DFT results

(10-10) surface of ruthenium carrying 1.1 Cl per nm² on the terrace, etch step *RuO2Cl + *Cl → RuO2Cl2(g) (the Ru is an adatom, and takes Cl from the terrace), lateral cell area of 0.92 nm² by r2SCAN+rVV10 (remark: r2SCAN+rVV10's magnetism here may be an artefact) -> Bader charge of the reacting Cl atom at the transition state -0.49 e